Computed values

Calculations on neutral V_Ag (next to 9 Ag and 3 In) in Ag5Au3In4 (P3m1, No. 156) (48-atom supercell) with r²SCAN yield an average displacement of first-nearest-neighbor atoms away from the defect site of -0.060 angstrom and a maximum host-atom displacement Δr_max of 0.150 angstrom. With r²SCAN, we obtain for neutral Zr_Nb in N4NbTiZr2 (P-6m2, No. 187) (72-atom supercell) an average displacement of first-nearest-neighbor atoms away from the defect site of 0.043 angstrom and a maximum host-atom displacement Δr_max of 0.043 angstrom. Calculations on neutral V_Ca (next to 6 Ba and 6 Ca) in Ba4Ca5 (I4/mmm, No. 139) (27-atom supercell) with r²SCAN yield an average displacement of first-nearest-neighbor atoms away from the defect site of -0.018 angstrom and a maximum host-atom displacement Δr_max of 0.286 angstrom. With r²SCAN, we obtain for neutral V_Cu in Al10Cu2Pt3 (C2/m, No. 12) (45-atom supercell) an average displacement of first-nearest-neighbor atoms away from the defect site of -0.006 angstrom and a maximum host-atom displacement Δr_max of 0.037 angstrom. With r²SCAN, we obtain for neutral V_Pt in GeMgPdPt (F-43m, No. 216) (32-atom supercell) an average displacement of first-nearest-neighbor atoms away from the defect site of -0.073 angstrom and a maximum host-atom displacement Δr_max of 0.200 angstrom. With r²SCAN, we obtain for neutral V_In (site 1 of 2) in HfIn2MgO6 (R3, No. 146) (40-atom supercell) an average displacement of first-nearest-neighbor atoms away from the defect site of 0.193 angstrom and a maximum host-atom displacement Δr_max of 0.257 angstrom. Calculations on neutral V_Zn (site 2 of 2) in ordered Cd0.5Zn0.5O (R3m, No. 160) (32-atom supercell) with r²SCAN yield an average displacement of first-nearest-neighbor atoms away from the defect site of 0.213 angstrom and a maximum host-atom displacement Δr_max of 0.228 angstrom. Calculations on a neutral N vacancy (site 3 of 3) in In3Al2N5 (R-3m) (40-atom cell) with r²SCAN yield an average displacement of first-nearest-neighbor atoms away from the defect site of 0.032 angstrom and a maximum host-atom displacement Δr_max of 0.133 angstrom. Calculations on neutral V_Al in AlOZr6 (R-3, No. 148) (32-atom supercell) with r²SCAN yield an average displacement of first-nearest-neighbor atoms away from the defect site of 0.086 angstrom and a maximum host-atom displacement Δr_max of 0.160 angstrom. With r²SCAN+D3(BJ), we obtain for a neutral S-on-Se antisite in MoSSe (Pmma) (24-atom cell) an average displacement of first-nearest-neighbor atoms away from the defect site of -0.024 angstrom and a maximum host-atom displacement Δr_max of 0.029 angstrom. With r²SCAN, we obtain for neutral Fe_Mn in Al2FeMn (I-4m2, No. 119) (36-atom supercell) an average displacement of first-nearest-neighbor atoms away from the defect site of -0.008 angstrom and a maximum host-atom displacement Δr_max of 0.035 angstrom. With r²SCAN, we obtain for neutral V_Ag (4-fold site) in Ag3Al4GaSr2 (P-4m2, No. 115) (30-atom supercell) an average displacement of first-nearest-neighbor atoms away from the defect site of -0.035 angstrom and a maximum host-atom displacement Δr_max of 0.195 angstrom. Calculations on neutral V_Au in AuIn2Ti (P4/mmm, No. 123) (32-atom supercell) with r²SCAN yield an average displacement of first-nearest-neighbor atoms away from the defect site of -0.033 angstrom and a maximum host-atom displacement Δr_max of 0.078 angstrom. With r²SCAN, we obtain for neutral Co_Zr in Co5Zr (F-43m, No. 216) (24-atom supercell) an average displacement of first-nearest-neighbor atoms away from the defect site of -0.086 angstrom and a maximum host-atom displacement Δr_max of 0.149 angstrom. Calculations on neutral V_Ga (next to 4 Al, 6 Ga and 2 Y) in AlGa4Y (Pmma, No. 51) (48-atom supercell) with PBEsol yield an average displacement of first-nearest-neighbor atoms away from the defect site of -0.052 angstrom and a maximum host-atom displacement Δr_max of 1.151 angstrom. Calculations on a neutral Ga-on-Al antisite (next to 4 Sb) in Ga4Al2AsSb5 (P1) (36-atom cell) with r²SCAN yield an average displacement of first-nearest-neighbor atoms away from the defect site of -0.012 angstrom and a maximum host-atom displacement Δr_max of 0.014 angstrom. With r²SCAN, we obtain for a neutral Mo vacancy (next to 12 Al) in Mo2PtAl9 (R3) (48-atom cell) an average displacement of first-nearest-neighbor atoms away from the defect site of 0.015 angstrom and a maximum host-atom displacement Δr_max of 0.111 angstrom. With r²SCAN, we obtain for a neutral In vacancy in ScInAl2N4 (P3m1) (32-atom cell) an average displacement of first-nearest-neighbor atoms away from the defect site of 0.087 angstrom and a maximum host-atom displacement Δr_max of 0.166 angstrom. With r²SCAN, we obtain for neutral Ag_Ca in Ag2Ca (Imma, No. 74) (24-atom supercell) an average displacement of first-nearest-neighbor atoms away from the defect site of -0.046 angstrom and a maximum host-atom displacement Δr_max of 0.124 angstrom. With r²SCAN, we obtain for neutral V_P (site 5 of 8) in ordered Ga0.625Al0.375P (Cm, No. 8) (32-atom supercell) an average displacement of first-nearest-neighbor atoms away from the defect site of -0.115 angstrom and a maximum host-atom displacement Δr_max of 0.417 angstrom. With r²SCAN, we obtain for neutral Al_Mn in AlMnPd6 (P4/mmm, No. 123) (32-atom supercell) an average displacement of first-nearest-neighbor atoms away from the defect site of -0.020 angstrom and a maximum host-atom displacement Δr_max of 0.027 angstrom. With r²SCAN, we obtain for a neutral As vacancy (next to 2 Al, 1 Ga and 1 In) in InGa2AlAs4 (Pm) (32-atom cell) an average displacement of first-nearest-neighbor atoms away from the defect site of -0.125 angstrom and a maximum host-atom displacement Δr_max of 1.000 angstrom. Calculations on neutral Ir_Pu in Ir2Pu (Fd-3m, No. 227) (24-atom supercell) with PBEsol yield an average displacement of first-nearest-neighbor atoms away from the defect site of -0.040 angstrom and a maximum host-atom displacement Δr_max of 0.170 angstrom. Calculations on neutral In_As (site 1 of 3) in As3In8P4Sb (P3m1, No. 156) (48-atom supercell) with r²SCAN yield an average displacement of first-nearest-neighbor atoms away from the defect site of 0.111 angstrom and a maximum host-atom displacement Δr_max of 0.168 angstrom.